Calculated properties

formula & space group & case & method & thermoelectric power (TEP) at 600 K with doping of 1e+20 per cubic centimetre [μV/K] \\
\hline
BaInGeF & P4/nmm & holes & HSE06 with spin–orbit coupling & 9 \\